First-principles data

compound & space group & method & result \\
\hline
C$_{2}$GeNb$_{4}$P & P$\bar{6}$m2, No. 187 & DFT (r2SCAN) & unscreened intraband plasma energy 4.34 eV; lowest of the three principal unscreened plasma energies 4.23 eV; lowest plasmon excitation energy 21.26 eV; solar-weighted absorptance of an optically thick sample 43 %; luminous transmittance of a 10 nm thick film 22 %; energy width ΔE of the hyperbolic window 0.00 eV \\
LaRh & P6$_{3}$/mmc, No. 194 & DFT (r2SCAN) & average net Bader charge per La atom 1.31 e; average net Bader charge per Rh atom -1.31 e \\
Ru$_{2}$TaZn & Fm$\bar{3}$m, No. 225 & DFT (r2SCAN) & real relative permittivity (n² − k²) at 633 nm 17; dielectric loss factor ε″ at 633 nm wavelength 22 \\
Cs3Th2PuSe6 & C2/m & r2SCAN+rVV10 & magnitude of the spin contribution to the plutonium magnetic moment in the presence of SOC 5.04 μ_B; net spin moment with SOC 6.39 μB per formula unit \\
GeHf$_{2}$Ni & P2$_{1}$/m, No. 11 & DFT (r2SCAN) & 4p orbital population per Ge atom (occupied states) 3.2; occupied Ge 4p band centre relative to E$_{F}$ -3.20 eV \\
Cu$_{2}$ZnZr & Fm$\bar{3}$m, No. 225 & DFT (r2SCAN) & unscreened intraband plasma energy 4.47 eV; lowest plasmon excitation energy 14.70 eV; plasmonic figure of merit −ε′/ε″ at 633 nm 0.19; solar-weighted absorptance of an optically thick sample 48 %; luminous transmittance of a 10 nm thick film 40 %; mean ε2 over 800–2500 nm (interband only, no Drude term) 28 \\
FeIr$_{3}$ & Cmmm, No. 65 & DFT (r2SCAN) & ρλ along the worst axis 10.4 ×10⁻¹⁶ Ω m² \\
AlRu$_{5}$Ta$_{4}$ & P4/mmm, No. 123 & DFT (r2SCAN) & volume-normalized absorption cross section of a small nanosphere in water (400–700 nm) 7.9 μm²/μm³; volume-normalized absorption cross section of a small nanosphere in water (700–1350 nm) 5.3 μm²/μm³ \\
PrAsSe & P4/nmm & DFT (r2SCAN) & reflectivity at 450 nm 21 %; reflectivity at 550 nm 32 %; reflectivity at 633 nm 54 %; reflectivity at 650 nm 56 % \\
Mg3Au4In & P4/mmm & DFT (r2SCAN) & avg. Bader vol. (Mg) 5.7 Å³; avg. Bader vol. (Au) 27.4 Å³; avg. Bader vol. (In) 17.6 Å³ \\
In$_{2}$K$_{3}$O$_{6}$Y & C2/m, No. 12 & DFT (r2SCAN) & 3p orbital population per K atom (occupied states) 6.0; potassium 3p band centre (filled states only, valence band top at zero) -12.13 eV; 4d orbital population per Y atom (occupied states) 1.2; yttrium 4d band centre (filled states only, valence band top at zero) -2.07 eV; 5s orbital population per In atom (occupied states) 0.6; indium 5s band centre (filled states only, valence band top at zero) -4.06 eV \\
GaO$_{5}$SbSr & C2/c, No. 15 & DFT (r2SCAN) & 5p orbital population per Sb atom (occupied states) 1.1; antimony 5p band centre (filled states only, valence band top at zero) -4.42 eV; 2p orbital population per O atom (occupied states) 5.1; oxygen 2p band centre (filled states only, valence band top at zero) -1.92 eV \\